Calculations on an O atom (bonded to 1 In, 1 Ga and 2 Zn; 2.54 Å from the defect) at an O vacancy holding one H (charge -1; as H on metal; the missing O was bonded to 1 In, 1 Ga and 1 Zn; nearest metals Ga at 1.5 Å, Zn at 1.9 Å, In at 2.0 Å, Zn at 3.4 Å and Zn at 3.7 Å) in amorphous In-Ga-Zn oxide (In:Ga:Zn = 2:1:2) with LAK on r²SCAN geometries (remark: such values missed their lab check; a learned potential made the glass; it may ionize in a larger cell; metals trap two of the electrons, and in HSE06 such forms are almost never as stable as charge +1) yield a quadrupole coupling C_Q of ¹⁷O of 3.10 MHz.
Calculations on an O atom (bonded to 3 In; to 4 In without the defect; 3.04 Å from the defect) at an O vacancy holding one H (charge +1; as H on metal; the missing O was bonded to 3 In and 1 Ga; nearest metals Ga at 1.9 Å, In at 2.3 Å, In at 2.5 Å, In at 2.8 Å and In at 3.5 Å) in amorphous oxide with a metal composition of In:Ga:Zn = 10:1:1 with LAK on r²SCAN geometries (remark: such values missed their lab check; a learned potential made the glass) yield a quadrupole coupling C_Q of ¹⁷O of 3.16 MHz.
With LAK on r²SCAN geometries, we obtain for an O atom (bonded to 1 In and 2 Ga at 1.91 to 2.12 Å) in amorphous oxide with a metal composition of In:Ga:Zn = 1:4:1 (quenched structure 8, no defects) (remark: such values missed their lab check; a learned potential made the glass) a quadrupole coupling C_Q of ¹⁷O of 3.42 MHz.
Calculations on an O atom (bonded to 1 In, 2 Ga and 1 Zn at 1.93 to 2.16 Å) in amorphous In-Ga-Zn oxide (In:Ga:Zn = 1:3:2) (defect-free, quenched sample 6) with LAK on r²SCAN geometries (remark: such values missed their lab check; a learned potential made the glass) yield a quadrupole coupling C_Q of ¹⁷O of -2.38 MHz.
Calculations on an O atom (of a hydroxyl; neighbours Ga at 1.97 Å (which has 5 O), In at 2.22 Å (6 O), In at 2.47 Å (6 O); H at 0.975 Å; 0.97 Å from the defect) at interstitial H (charge +1; as a hydroxyl; nearest metals Ga at 2.4 Å, In at 2.6 Å, Ga at 2.7 Å, Ga at 2.7 Å and In at 3.2 Å) in amorphous oxide with a metal composition of In:Ga:Zn = 3:2:1 with LAK on r²SCAN geometries (remark: such values missed their lab check; a learned potential made the glass; the sign means little, as η is near 1) yield a quadrupole coupling C_Q of ¹⁷O of -6.11 MHz and a field-gradient asymmetry η of 0.78.
With DFT (r2SCAN), we obtain for an O atom (bonded to 3 Ga; to 2 Ga without the defect; 3.98 Å from the defect) at interstitial H (charge +1; as a hydroxyl; nearest metals Ga at 2.5 Å, Ga at 2.6 Å, In at 2.8 Å, Ga at 2.8 Å and Ga at 2.8 Å) in amorphous In-Ga oxide (In:Ga = 1:5) (remark: such values missed their lab check; a learned potential made the glass; includes a lasting rearrangement of the glass) a quadrupole coupling C_Q of ¹⁷O of 5.18 MHz and a field-gradient asymmetry η of 0.82.
With DFT (r2SCAN), we obtain for an O atom (bonded to 2 Ga and 1 Zn; 3.12 Å from the defect) at an O vacancy holding two H (charge 0; as two H on metals; the missing O was bonded to 2 Ga and 1 Zn; nearest metals Ga at 1.7 Å, Ga at 2.0 Å, Zn at 2.4 Å, Zn at 3.0 Å and Zn at 3.3 Å) in amorphous Ga-Zn oxide (Ga:Zn = 1:1) (remark: such values missed their lab check; a learned potential made the glass) a quadrupole coupling C_Q of ¹⁷O of 5.29 MHz and a field-gradient asymmetry η of 0.74.
With r²SCAN with semicore states, we obtain for an O atom (bonded to 2 In and 2 Ga at 1.94 to 2.36 Å) in amorphous In-Ga-O with In:Ga = 3:1 (quenched structure 8, no defects) (remark: such values missed their lab check; a learned potential made the glass) a quadrupole coupling C_Q of ¹⁷O of -4.11 MHz.
With DFT (r2SCAN), we obtain for an O atom (neighbours Ga at 1.85 Å (which has 4 O), In at 2.09 Å (5 O), In at 2.14 Å (4 O); 2.57 Å from the defect) at an O vacancy (charge +2; the missing O was bonded to 3 In; nearest metals In at 2.2 Å, In at 2.4 Å, In at 2.7 Å, Ga at 2.8 Å and Zn at 3.3 Å) in amorphous In-Ga-Zn oxide (In:Ga:Zn = 2:3:1) (remark: such values missed their lab check; a learned potential made the glass) a quadrupole coupling C_Q of ¹⁷O of 6.27 MHz and a field-gradient asymmetry η of 0.43.
Calculations on an O atom (bonded to 3 In; 2.73 Å from the defect) at an O vacancy with one H 2.5 Å away (charge -1; as H on metal; the missing O was bonded to 4 In; the metals nearest to the vacant site are In at 1.6 Å, In at 1.9 Å, In at 2.4 Å, In at 2.6 Å and Zn at 3.6 Å) in amorphous In-Zn oxide (In:Zn = 2:1) with DFT (r2SCAN) (remark: such values missed their lab check; a learned potential made the glass; it may ionize in a larger cell; metals trap two of the electrons, and in HSE06 such forms are almost never as stable as charge +1) yield a quadrupole coupling C_Q of ¹⁷O of 3.77 MHz and a field-gradient asymmetry η of 0.66.
Calculations on an O atom (bonded to 1 In, 1 Ga and 2 Zn; 2.61 Å from the defect) at interstitial H (charge -1; as H on metal; nearest metals Zn at 1.6 Å, Zn at 1.8 Å, Zn at 2.6 Å, Ga at 2.9 Å and Ga at 3.4 Å) in amorphous In-Ga-Zn oxide (In:Ga:Zn = 1:3:6) with LAK on r²SCAN geometries (remark: such values missed their lab check; a learned potential made the glass; usually not the lowest form at this charge; includes a lasting rearrangement of the glass) yield a quadrupole coupling C_Q of ¹⁷O of 2.33 MHz.
Calculations on an O atom (of a hydroxyl; neighbours Zn at 1.94 Å (which has 4 O), Zn at 2.05 Å (4 O), Zn at 2.25 Å (3 O); H at 0.969 Å; 0.97 Å from the defect) at interstitial H (charge -1; as a hydroxyl; nearest metals Zn at 2.3 Å, Zn at 2.4 Å, Zn at 2.4 Å, Zn at 2.7 Å and Ga at 2.9 Å) in amorphous Ga-Zn oxide (Ga:Zn = 1:2) with DFT (r2SCAN) (remark: such values missed their lab check; a learned potential made the glass; it may ionize in a larger cell; metals trap two of the electrons, and in HSE06 such forms are almost never as stable as charge +1; includes a lasting rearrangement of the glass) yield a quadrupole coupling C_Q of ¹⁷O of -5.83 MHz and a field-gradient asymmetry η of 0.69.
With HSE06 on r²SCAN geometries, we obtain for an O atom (bonded to 3 In; 3.03 Å from the defect) at two interstitial H from a split H2 (charge 0; as one H on metal and a hydroxyl; the metals nearest to either H are In at 1.8 Å, Zn at 2.3 Å, Zn at 2.4 Å, In at 2.8 Å and In at 2.8 Å) in amorphous In-Zn-O with In:Zn = 5:1 (remark: such values missed their lab check; a learned potential made the glass) a quadrupole coupling C_Q of ¹⁷O of 8.20 MHz.
With HSE06 on r²SCAN geometries, we obtain for an O atom (bonded to 4 In; 3.74 Å from the defect) at an O vacancy (charge +2; the missing O was bonded to 2 In and 1 Ga; nearest metals Ga at 1.9 Å, In at 2.5 Å, In at 2.8 Å, In at 3.2 Å and In at 3.6 Å) in amorphous In-Ga-O with In:Ga = 2:1 (remark: such values missed their lab check; a learned potential made the glass; includes a lasting rearrangement of the glass) a quadrupole coupling C_Q of ¹⁷O of -2.44 MHz.
With LAK on r²SCAN geometries, we obtain for an O atom (bonded to 2 In, 1 Ga and 1 Zn; 2.69 Å from the defect) at an O vacancy with one H 2.3 Å away (charge -1; as H on metal; the missing O was bonded to 2 In and 1 Ga; the metals nearest to the vacant site are Ga at 1.4 Å, In at 1.8 Å, In at 2.2 Å, Ga at 3.3 Å and Zn at 3.5 Å) in amorphous InGaZnO4 (cooled at 3 K/ps) (remark: such values missed their lab check; a learned potential made the glass; metals trap two of the electrons, and in HSE06 such forms are almost never as stable as charge +1) a quadrupole coupling C_Q of ¹⁷O of -2.18 MHz.
Calculations on an O atom (bonded to 2 Ga and 2 Zn; 2.74 Å from the defect) at an O vacancy holding one H (charge -1; as H on metal; the missing O was bonded to 3 Ga; nearest metals Ga at 1.7 Å, Ga at 1.8 Å, Ga at 2.2 Å, Zn at 2.9 Å and Ga at 3.1 Å) in amorphous Ga-Zn-O with Ga:Zn = 2:1 with LAK on r²SCAN geometries (remark: such values missed their lab check; a learned potential made the glass; metals trap two of the electrons) yield a quadrupole coupling C_Q of ¹⁷O of 2.44 MHz.